Computed values

Hg2Cd3S4Se in R3m / PET-OMat-S (machine-learned potential) / volume: 27.2 Å³ per atom
Ga4Sn2TeS in I-4 / TM / volume: 26.9 Å³ per atom
Si4C3Ge in I-42m, under an applied pressure of 7.5 GPa / PET-OMAD-S (machine-learned potential) / volume: 12.0 Å³ per atom
GaBAs2 in R3m, under an applied pressure of 7.5 GPa / r2SCAN / volume: 16.9 Å³ per atom